First-principles data

formula, space group, case, theory, remark, result
B1 lead(II) sulfide, -, Co_Pb, r2SCAN+rVV10, -, "distance from the Co atom to its nearest neighbour, S (charge 0) 2.37 Å; displacement of the Co atom from the lattice site (charge 0) 0.65 Å; distance from the Co atom to its nearest neighbour, S (charge -1) 2.31 Å; displacement of the Co atom from the lattice site (charge -1) 1.23 Å"
stibnite antimony sulfide, Pnma, "Co_Sb, on the 4c site with 5 S neighbours at a mean 2.70 Å", r2SCAN+rVV10, this charge state isn't settled, "distance from the Co atom to its nearest neighbour, S (charge +5) 2.17 Å; displacement of the Co atom from the lattice site (charge +5) 0.73 Å; distance from the Co atom to its nearest neighbour, S (charge 0) 2.17 Å; displacement of the Co atom from the lattice site (charge 0) 0.46 Å; distance from the Co atom to its nearest neighbour, S (charge -1) 2.32 Å; displacement of the Co atom from the lattice site (charge -1) 0.48 Å"